Relaxed structures from a DFT study of Se on Si's site near the interface of pseudomorphic Si0.75Ge0.25 on Si(001)

They can include metastable forms and reference structures, such as a clean host or a free molecule. Learned potentials proposed many of the starting structures, and made any amorphous part.

A periodic cell (Ge30SeSi209, charge +1, net moment 1 μB), relaxed in r2SCAN:
240
Lattice="12.174 0 0 0 12.174 0 0 0 32.9198" pbc="T T T"
Si 7.915 0.6 0.688
Si 11.563 1.855 0.693
Si 3.038 3.033 0.711
Si 6.68 4.288 0.69
Ge 10.344 5.476 0.714
Si 1.829 6.686 0.709
Si 5.47 7.927 0.706
Ge 9.121 9.136 0.713
Ge 0.629 10.31 0.691
Si 4.269 11.566 0.714
Ge 0.013 0.027 2.085
Si 3.66 1.216 2.079
Ge 7.31 2.444 2.081
Si 10.968 3.635 2.104
Si 2.407 4.851 2.06
Si 6.106 6.109 2.054
Si 9.751 7.31 2.117
Si 1.23 8.482 2.106
Si 4.857 9.74 2.085
Si 8.473 10.979 2.086
Ge 4.249 5.497 3.435
Si 7.911 6.711 3.434
Si 1.864 0.61 3.463
Si 5.47 1.798 3.458
Si 9.162 3.03 3.473
Si 0.603 4.276 3.457
Si 11.581 7.895 3.472
Si 3.04 9.136 3.463
Si 6.671 10.354 3.457
Ge 10.308 11.569 3.492
Si 6.089 0.004 4.835
Ge 8.532 4.879 4.848
Si 3.612 7.319 4.836
Si 7.295 8.518 4.786
Si 10.973 9.711 4.822
Si 2.465 10.974 4.82
Si 9.722 1.245 4.887
Ge 1.211 2.435 4.862
Ge 4.87 3.627 4.871
Si 0.004 6.078 4.851
Si 7.89 0.641 6.216
Si 10.382 5.465 6.245
Si 1.822 6.684 6.218
Ge 5.48 7.885 6.197
Ge 9.135 9.082 6.195
Ge 0.618 10.367 6.215
Si 4.261 11.615 6.194
Si 11.538 1.825 6.262
Si 3.032 3.049 6.276
Si 6.708 4.252 6.255
Si 12.172 0.025 7.633
Si 3.656 1.224 7.611
Si 7.307 2.439 7.612
Si 10.962 3.65 7.628
Si 2.428 4.877 7.614
Si 6.082 6.054 7.615
Si 9.721 7.25 7.609
Si 1.206 8.499 7.574
Ge 4.883 9.786 7.589
Ge 8.541 10.977 7.605
Si 1.834 0.624 8.977
Si 5.479 1.849 8.967
Si 9.132 3.027 8.984
Si 0.615 4.266 8.992
Si 4.262 5.446 8.974
Si 7.904 6.65 8.966
Ge 11.551 7.919 8.992
Ge 3.004 9.151 8.985
Si 6.71 10.36 8.987
Si 10.376 11.574 9.016
Si 1.245 2.447 10.344
Si 8.499 4.845 10.338
Ge 6.12 0.027 10.369
Si 9.734 1.212 10.36
Si 4.869 3.644 10.361
Si 0.017 6.075 10.37
Ge 3.658 7.272 10.385
Ge 7.323 8.509 10.361
Si 10.951 9.761 10.403
Si 2.376 10.985 10.367
Ge 11.591 1.793 11.739
Si 3.055 3.027 11.732
Si 6.7 4.229 11.725
Ge 10.322 5.509 11.732
Ge 4.222 11.578 11.749
Si 7.953 0.625 11.778
Si 1.802 6.702 11.765
Si 5.487 7.901 11.768
Si 9.135 9.164 11.774
Si 0.605 10.346 11.761
Si 2.308 4.816 13.037
Si 6.237 6.104 13.043
Si 3.604 1.231 13.143
Si 7.335 2.45 13.123
Si 9.699 7.34 13.132
Si 1.228 8.529 13.121
Si 8.532 10.973 13.15
Ge 10.954 3.655 13.165
Ge 4.886 9.722 13.179
Si 0.006 12.134 13.159
Si 1.822 0.57 14.515
Ge 5.481 1.817 14.501
Si 9.097 3.07 14.54
Si 0.628 4.251 14.543
Se 4.264 5.482 14.528
Si 7.924 6.711 14.547
Ge 11.549 7.951 14.512
Si 3.015 9.123 14.531
Si 6.735 10.365 14.547
Si 10.352 11.557 14.518
Ge 9.719 1.22 15.912
Ge 1.223 2.407 15.921
Si 8.523 4.886 15.909
Ge 0.008 6.079 15.929
Si 7.317 8.537 15.906
Si 10.943 9.775 15.926
Si 2.429 10.944 15.908
Si 6.086 12.155 15.928
Si 4.915 3.564 16.019
Si 3.611 7.429 16.027
Si 7.881 0.6 17.305
Si 11.551 1.828 17.321
Si 3.046 3.051 17.32
Si 6.723 4.291 17.302
Si 10.325 5.47 17.305
Si 1.83 6.694 17.337
Si 5.511 7.931 17.293
Si 9.132 9.136 17.285
Si 0.603 10.358 17.279
Si 4.251 11.559 17.271
Si 3.662 1.208 18.653
Si 7.299 2.438 18.655
Si 10.948 3.655 18.667
Si 2.441 4.87 18.682
Si 6.089 6.102 18.663
Si 9.737 7.311 18.651
Si 1.213 8.543 18.659
Si 4.866 9.75 18.653
Si 8.513 10.954 18.657
Si 12.172 12.172 18.659
Si 1.825 0.613 20.014
Si 5.478 1.831 20.019
Si 9.124 3.043 20.024
Si 0.601 4.265 20.024
Si 4.268 5.486 20.029
Si 7.917 6.706 20.02
Si 11.561 7.918 20.016
Si 3.044 9.137 20.016
Si 6.693 10.35 20.021
Si 10.343 11.564 20.015
Si 6.088 0.005 21.379
Si 9.736 1.215 21.378
Si 1.216 2.437 21.377
Si 4.87 3.655 21.382
Si 8.518 4.874 21.378
Si 12.172 6.094 21.379
Si 3.651 7.313 21.381
Si 7.301 8.527 21.382
Si 10.951 9.742 21.378
Si 2.436 10.963 21.377
Si 7.913 0.609 22.74
Si 11.563 1.827 22.735
Si 3.04 3.049 22.737
Si 6.696 4.263 22.74
Si 10.346 5.482 22.736
Si 1.824 6.701 22.738
Si 5.477 7.917 22.741
Si 9.128 9.134 22.74
Si 0.606 10.352 22.734
Si 4.261 11.572 22.737
Si 12.172 0.003 24.096
Si 3.65 1.223 24.096
Si 7.305 2.436 24.098
Si 10.955 3.655 24.096
Si 2.432 4.874 24.096
Si 6.085 6.09 24.098
Si 9.737 7.306 24.097
Si 1.215 8.527 24.097
Si 4.868 9.745 24.097
Si 8.52 10.959 24.101
Si 1.824 0.614 25.455
Si 5.477 1.828 25.455
Si 9.13 3.044 25.457
Si 0.606 4.265 25.456
Si 4.259 5.481 25.455
Si 7.913 6.696 25.457
Si 11.563 7.916 25.456
Si 3.042 9.136 25.454
Si 6.693 10.35 25.458
Si 10.347 11.569 25.459
Si 6.084 0.002 26.816
Si 9.739 1.221 26.82
Si 1.216 2.44 26.816
Si 4.868 3.654 26.814
Si 8.519 4.868 26.816
Si 12.171 6.09 26.817
Si 3.65 7.308 26.811
Si 7.305 8.523 26.815
Si 10.956 9.742 26.817
Si 2.434 10.962 26.814
Si 7.909 0.611 28.175
Si 11.566 1.832 28.178
Si 3.044 3.047 28.174
Si 6.691 4.26 28.175
Si 10.344 5.477 28.175
Si 1.826 6.7 28.172
Si 5.477 7.912 28.169
Si 9.129 9.134 28.176
Si 0.61 10.351 28.173
Si 4.258 11.569 28.177
Si 0.004 0.004 29.533
Si 3.651 1.223 29.538
Si 7.298 2.433 29.537
Si 10.956 3.656 29.542
Si 2.436 4.875 29.532
Si 6.078 6.086 29.532
Si 9.733 7.303 29.53
Si 1.22 8.527 29.533
Si 4.872 9.737 29.527
Si 8.52 10.961 29.536
Si 1.827 0.611 30.897
Si 5.474 1.829 30.904
Si 9.124 3.041 30.895
Si 0.615 4.266 30.894
Si 4.256 5.481 30.9
Si 7.902 6.698 30.886
Si 11.563 7.91 30.881
Si 3.053 9.127 30.891
Si 6.691 10.351 30.891
Si 10.351 11.575 30.889
Si 8.495 4.868 32.24
Si 0.019 6.099 32.247
Si 7.276 8.517 32.244
Si 10.953 9.737 32.223
Si 2.472 10.962 32.242
Si 9.742 1.22 32.261
Si 1.219 2.439 32.256
Si 4.857 3.655 32.265
Si 3.65 7.306 32.267
Si 6.086 12.172 32.26

A periodic cell (Ge30SeSi209, charge +2), relaxed in r2SCAN:
240
Lattice="12.174 0 0 0 12.174 0 0 0 32.9198" pbc="T T T"
Si 7.914 0.601 0.687
Si 11.563 1.856 0.692
Si 3.037 3.034 0.71
Si 6.68 4.289 0.689
Ge 10.343 5.478 0.714
Si 1.829 6.687 0.708
Si 5.469 7.928 0.705
Ge 9.121 9.137 0.712
Ge 0.628 10.311 0.69
Si 4.269 11.567 0.714
Ge 0.013 0.028 2.084
Si 3.658 1.218 2.078
Ge 7.309 2.446 2.08
Si 10.967 3.635 2.103
Si 2.406 4.853 2.059
Si 6.106 6.111 2.053
Si 9.751 7.313 2.116
Si 1.23 8.483 2.105
Si 4.857 9.741 2.085
Si 8.473 10.98 2.085
Ge 4.248 5.499 3.432
Si 7.911 6.713 3.433
Si 1.862 0.612 3.463
Si 5.47 1.8 3.456
Si 9.161 3.03 3.473
Si 0.602 4.277 3.455
Si 11.58 7.899 3.472
Si 3.039 9.139 3.461
Si 6.671 10.356 3.457
Ge 10.307 11.571 3.491
Si 6.089 0.006 4.833
Ge 8.532 4.88 4.845
Si 0.003 6.08 4.849
Si 3.611 7.321 4.832
Si 7.297 8.519 4.785
Si 10.974 9.715 4.823
Si 2.466 10.976 4.818
Si 9.72 1.244 4.888
Ge 1.208 2.437 4.862
Ge 4.869 3.629 4.867
Si 7.887 0.64 6.217
Si 10.381 5.467 6.242
Si 1.821 6.686 6.215
Ge 5.479 7.886 6.193
Ge 9.137 9.083 6.195
Ge 0.62 10.373 6.216
Si 4.261 11.618 6.192
Si 11.534 1.828 6.263
Si 3.03 3.05 6.271
Si 6.707 4.253 6.251
Si 12.172 0.032 7.636
Si 3.655 1.227 7.608
Si 7.305 2.442 7.61
Si 10.955 3.654 7.629
Si 2.426 4.879 7.608
Si 6.082 6.056 7.608
Si 9.724 7.25 7.609
Si 1.207 8.502 7.571
Ge 4.884 9.787 7.585
Ge 8.54 10.974 7.607
Si 1.837 0.63 8.981
Si 5.479 1.848 8.965
Si 9.125 3.029 8.988
Si 0.614 4.268 8.987
Si 4.261 5.447 8.965
Si 7.903 6.65 8.96
Ge 11.556 7.922 8.992
Ge 3.003 9.157 8.979
Si 6.707 10.357 8.99
Si 10.375 11.576 9.014
Si 1.241 2.456 10.347
Si 8.495 4.853 10.34
Ge 6.121 0.028 10.366
Si 9.732 1.212 10.358
Si 4.867 3.648 10.353
Si 0.018 6.072 10.368
Ge 3.657 7.273 10.373
Ge 7.327 8.503 10.363
Si 10.95 9.763 10.4
Si 2.374 10.987 10.365
Ge 11.591 1.79 11.736
Si 3.064 3.026 11.735
Si 6.691 4.225 11.729
Ge 10.322 5.511 11.729
Ge 4.222 11.582 11.742
Si 7.954 0.625 11.776
Si 1.808 6.711 11.766
Si 5.475 7.909 11.766
Si 9.136 9.168 11.772
Si 0.602 10.349 11.758
Si 3.605 1.227 13.146
Si 7.347 2.451 13.124
Si 2.324 4.826 13.057
Si 6.213 6.108 13.061
Si 9.695 7.34 13.123
Si 1.213 8.531 13.121
Si 8.533 10.976 13.149
Ge 10.96 3.656 13.155
Ge 4.886 9.732 13.179
Si 0.005 12.133 13.159
Si 1.824 0.559 14.514
Ge 5.488 1.814 14.493
Si 9.111 3.07 14.541
Se 4.263 5.478 14.531
Ge 11.538 7.95 14.514
Si 3.01 9.124 14.518
Si 6.734 10.374 14.545
Si 10.353 11.557 14.518
Si 0.627 4.246 14.556
Si 7.924 6.714 14.557
Ge 9.723 1.218 15.913
Ge 1.223 2.393 15.922
Si 8.529 4.883 15.908
Ge 0.001 6.081 15.929
Si 7.319 8.548 15.906
Si 10.941 9.776 15.927
Si 2.429 10.939 15.916
Si 6.087 12.156 15.936
Si 4.914 3.564 16.011
Si 3.617 7.412 16.002
Si 7.886 0.598 17.308
Si 11.551 1.825 17.325
Si 3.039 3.051 17.322
Si 6.728 4.297 17.302
Si 10.325 5.468 17.311
Si 1.83 6.681 17.332
Si 5.519 7.922 17.289
Si 9.134 9.135 17.289
Si 0.6 10.357 17.281
Si 4.252 11.556 17.274
Si 3.668 1.206 18.655
Si 7.295 2.431 18.655
Si 10.948 3.652 18.669
Si 2.445 4.869 18.69
Si 6.087 6.099 18.671
Si 9.739 7.31 18.652
Si 1.222 8.544 18.656
Si 4.859 9.745 18.652
Si 8.515 10.951 18.66
Si 12.172 12.17 18.663
Si 1.826 0.615 20.013
Si 5.479 1.828 20.024
Si 9.122 3.045 20.022
Si 0.6 4.263 20.027
Si 4.269 5.483 20.037
Si 7.92 6.705 20.023
Si 11.568 7.911 20.012
Si 3.044 9.135 20.021
Si 6.693 10.342 20.017
Si 10.343 11.561 20.018
Si 9.733 1.214 21.377
Si 1.217 2.435 21.38
Si 4.871 3.651 21.388
Si 8.518 4.872 21.38
Si 0.001 6.093 21.381
Si 3.651 7.312 21.386
Si 7.301 8.524 21.385
Si 10.958 9.738 21.375
Si 2.439 10.965 21.378
Si 6.087 12.171 21.378
Si 7.912 0.604 22.739
Si 11.561 1.827 22.735
Si 3.04 3.047 22.741
Si 6.697 4.261 22.744
Si 10.347 5.48 22.737
Si 1.825 6.7 22.742
Si 5.478 7.915 22.744
Si 9.132 9.13 22.739
Si 0.608 10.352 22.734
Si 4.261 11.569 22.74
Si 12.171 0.003 24.096
Si 3.651 1.221 24.099
Si 7.304 2.432 24.098
Si 10.955 3.653 24.096
Si 2.433 4.873 24.099
Si 6.086 6.087 24.101
Si 9.738 7.304 24.098
Si 1.217 8.528 24.098
Si 4.87 9.743 24.1
Si 8.523 10.956 24.1
Si 1.823 0.613 25.456
Si 5.477 1.827 25.457
Si 9.13 3.042 25.456
Si 0.606 4.264 25.457
Si 4.259 5.479 25.458
Si 7.914 6.695 25.458
Si 11.564 7.916 25.457
Si 3.042 9.136 25.456
Si 6.696 10.348 25.458
Si 10.348 11.568 25.459
Si 6.085 0.001 26.816
Si 9.739 1.22 26.82
Si 1.216 2.439 26.817
Si 4.869 3.653 26.815
Si 8.519 4.867 26.816
Si 12.172 6.09 26.817
Si 3.65 7.308 26.813
Si 7.306 8.522 26.816
Si 10.956 9.741 26.818
Si 2.434 10.962 26.815
Si 7.909 0.611 28.175
Si 11.566 1.832 28.178
Si 3.044 3.047 28.175
Si 6.692 4.259 28.176
Si 10.344 5.476 28.174
Si 1.826 6.7 28.174
Si 5.478 7.912 28.17
Si 9.13 9.134 28.176
Si 0.61 10.351 28.174
Si 4.258 11.569 28.176
Si 0.004 0.003 29.533
Si 3.652 1.223 29.538
Si 7.298 2.434 29.538
Si 10.956 3.656 29.542
Si 2.436 4.875 29.532
Si 6.078 6.086 29.532
Si 9.733 7.303 29.53
Si 1.22 8.527 29.534
Si 4.871 9.737 29.527
Si 8.52 10.961 29.536
Si 1.827 0.611 30.896
Si 5.473 1.829 30.904
Si 9.124 3.042 30.895
Si 0.615 4.267 30.894
Si 4.256 5.482 30.9
Si 7.902 6.699 30.886
Si 11.563 7.91 30.881
Si 3.053 9.127 30.892
Si 6.69 10.352 30.891
Si 10.351 11.575 30.888
Si 8.495 4.869 32.24
Si 0.018 6.099 32.247
Si 7.275 8.518 32.243
Si 10.952 9.738 32.222
Si 2.472 10.962 32.242
Si 6.085 -0.001 32.26
Si 9.742 1.22 32.26
Si 1.219 2.44 32.256
Si 4.856 3.656 32.265
Si 3.649 7.306 32.267

A periodic cell (Ge30SeSi209), relaxed in r2SCAN:
240
Lattice="12.174 0 0 0 12.174 0 0 0 32.9198" pbc="T T T"
Si 7.911 0.596 0.691
Si 11.56 1.852 0.696
Si 3.035 3.03 0.714
Si 6.677 4.284 0.693
Ge 10.341 5.472 0.716
Si 1.826 6.682 0.712
Si 5.466 7.923 0.71
Ge 9.118 9.132 0.717
Ge 0.626 10.306 0.695
Si 4.266 11.562 0.717
Ge 0.011 0.023 2.089
Si 3.658 1.212 2.081
Ge 7.307 2.441 2.084
Si 10.966 3.632 2.107
Si 2.405 4.848 2.064
Si 6.102 6.106 2.058
Si 9.747 7.305 2.12
Si 1.227 8.477 2.11
Si 4.854 9.736 2.089
Si 8.47 10.976 2.089
Ge 4.247 5.494 3.441
Si 7.908 6.707 3.438
Si 1.863 0.606 3.466
Si 5.468 1.795 3.462
Si 9.16 3.028 3.476
Si 0.601 4.272 3.461
Si 11.577 7.89 3.475
Si 3.037 9.132 3.467
Si 6.668 10.35 3.461
Ge 10.305 11.565 3.495
Si 6.087 0 4.839
Si 3.609 7.316 4.842
Si 7.291 8.514 4.789
Si 10.969 9.705 4.824
Si 2.462 10.97 4.824
Si 9.721 1.242 4.889
Ge 1.212 2.43 4.866
Ge 4.868 3.623 4.877
Ge 8.529 4.875 4.853
Si 0.002 6.074 4.856
Si 7.89 0.639 6.218
Si 1.82 6.679 6.224
Ge 5.477 7.881 6.203
Ge 9.131 9.078 6.198
Ge 0.614 10.36 6.217
Si 4.259 11.612 6.197
Si 11.538 1.82 6.264
Si 3.03 3.045 6.282
Si 6.705 4.25 6.262
Si 10.379 5.462 6.25
Si 12.171 0.018 7.635
Si 3.655 1.219 7.615
Si 7.306 2.435 7.616
Si 10.964 3.645 7.63
Si 2.428 4.873 7.621
Si 6.079 6.051 7.623
Si 9.716 7.248 7.612
Si 1.202 8.494 7.579
Ge 4.879 9.784 7.593
Ge 8.539 10.975 7.607
Si 1.831 0.617 8.977
Si 5.478 1.847 8.972
Si 9.135 3.023 8.984
Si 0.614 4.261 8.999
Si 4.26 5.442 8.985
Si 7.902 6.647 8.973
Ge 11.546 7.913 8.995
Ge 3.001 9.145 8.99
Si 6.708 10.359 8.988
Si 10.374 11.571 9.02
Si 1.246 2.44 10.347
Si 8.5 4.838 10.341
Ge 6.115 0.024 10.374
Si 9.733 1.21 10.364
Si 4.869 3.637 10.371
Si 0.016 6.072 10.377
Ge 3.655 7.272 10.397
Ge 7.317 8.51 10.365
Si 10.947 9.757 10.408
Si 2.374 10.98 10.371
Ge 11.59 1.793 11.745
Si 3.047 3.025 11.735
Si 6.704 4.229 11.725
Ge 10.319 5.505 11.739
Si 7.951 0.623 11.782
Si 1.796 6.693 11.769
Si 5.492 7.891 11.774
Si 9.131 9.158 11.779
Si 0.602 10.341 11.766
Ge 4.219 11.573 11.757
Si 2.301 4.809 13.026
Si 6.244 6.095 13.035
Si 3.6 1.23 13.143
Si 7.325 2.446 13.124
Si 9.693 7.336 13.14
Si 1.234 8.526 13.122
Ge 10.951 3.653 13.176
Ge 4.881 9.711 13.181
Si 8.527 10.968 13.153
Si 0.004 12.132 13.162
Si 1.817 0.573 14.518
Ge 5.474 1.814 14.507
Si 9.086 3.069 14.542
Si 0.633 4.252 14.537
Se 4.26 5.477 14.528
Si 7.917 6.704 14.543
Ge 11.553 7.945 14.513
Si 3.013 9.116 14.542
Si 6.732 10.355 14.55
Si 10.349 11.554 14.521
Ge 9.713 1.219 15.913
Ge 1.22 2.413 15.923
Si 8.515 4.885 15.914
Ge 0.011 6.073 15.934
Si 7.312 8.524 15.911
Si 10.941 9.77 15.927
Si 2.426 10.942 15.903
Si 6.081 12.15 15.925
Si 4.916 3.556 16.03
Si 3.6 7.438 16.049
Si 7.874 0.598 17.306
Si 11.549 1.827 17.32
Si 3.048 3.047 17.321
Si 6.718 4.285 17.305
Si 10.322 5.468 17.305
Si 1.825 6.7 17.344
Si 5.501 7.933 17.297
Si 9.126 9.132 17.285
Si 0.602 10.355 17.279
Si 4.246 11.556 17.272
Si 3.654 1.206 18.653
Si 7.298 2.438 18.657
Si 10.944 3.653 18.669
Si 2.433 4.868 18.678
Si 6.087 6.101 18.659
Si 9.732 7.308 18.653
Si 1.203 8.538 18.664
Si 4.866 9.748 18.654
Si 8.508 10.951 18.658
Si 12.169 12.169 18.659
Si 1.821 0.608 20.019
Si 5.473 1.829 20.017
Si 9.123 3.039 20.029
Si 0.599 4.263 20.026
Si 4.263 5.484 20.024
Si 7.911 6.703 20.022
Si 11.552 7.919 20.023
Si 3.039 9.134 20.014
Si 6.689 10.352 20.027
Si 10.338 11.561 20.016
Si 6.086 0.007 21.382
Si 9.736 1.212 21.381
Si 1.211 2.434 21.38
Si 4.866 3.654 21.381
Si 8.515 4.872 21.379
Si 12.167 6.092 21.38
Si 3.646 7.309 21.379
Si 7.296 8.525 21.384
Si 10.942 9.741 21.383
Si 2.43 10.957 21.379
Si 7.91 0.61 22.742
Si 11.561 1.823 22.739
Si 3.037 3.047 22.737
Si 6.692 4.262 22.74
Si 10.342 5.479 22.737
Si 1.82 6.699 22.737
Si 5.472 7.914 22.741
Si 9.12 9.133 22.745
Si 0.601 10.347 22.735
Si 4.257 11.569 22.737
Si 12.169 -0.001 24.099
Si 3.647 1.22 24.097
Si 7.302 2.436 24.101
Si 10.951 3.652 24.098
Si 2.427 4.872 24.097
Si 6.081 6.087 24.099
Si 9.733 7.304 24.1
Si 1.21 8.523 24.099
Si 4.864 9.742 24.097
Si 8.514 10.959 24.105
Si 1.821 0.611 25.458
Si 5.473 1.826 25.456
Si 9.127 3.043 25.46
Si 0.602 4.262 25.458
Si 4.255 5.478 25.456
Si 7.909 6.694 25.459
Si 11.558 7.913 25.46
Si 3.037 9.133 25.456
Si 6.687 10.348 25.461
Si 10.343 11.566 25.461
Si 6.078 0 26.819
Si 9.735 1.218 26.822
Si 1.213 2.437 26.818
Si 4.864 3.651 26.815
Si 8.515 4.867 26.819
Si 12.167 6.087 26.819
Si 3.646 7.305 26.813
Si 7.3 8.52 26.817
Si 10.952 9.739 26.819
Si 2.431 10.959 26.817
Si 7.905 0.607 28.177
Si 11.563 1.829 28.18
Si 3.041 3.044 28.176
Si 6.688 4.257 28.177
Si 10.341 5.474 28.178
Si 1.823 6.697 28.174
Si 5.473 7.909 28.171
Si 9.125 9.131 28.178
Si 0.606 10.349 28.175
Si 4.254 11.566 28.18
Si 0 0.001 29.535
Si 3.647 1.22 29.541
Si 7.294 2.43 29.539
Si 10.952 3.652 29.545
Si 2.432 4.872 29.534
Si 6.074 6.083 29.534
Si 9.729 7.3 29.533
Si 1.217 8.524 29.535
Si 4.868 9.734 29.529
Si 8.517 10.958 29.538
Si 1.823 0.608 30.9
Si 5.47 1.825 30.907
Si 9.12 3.038 30.898
Si 0.612 4.263 30.897
Si 4.252 5.478 30.903
Si 7.899 6.694 30.889
Si 11.56 7.907 30.884
Si 3.049 9.124 30.894
Si 6.688 10.347 30.894
Si 10.348 11.571 30.892
Si 8.492 4.864 32.242
Si 0.016 6.095 32.25
Si 7.272 8.513 32.247
Si 10.95 9.733 32.226
Si 2.469 10.958 32.245
Si 9.739 1.216 32.264
Si 1.216 2.436 32.26
Si 4.853 3.652 32.268
Si 3.646 7.302 32.27
Si 6.083 12.169 32.262
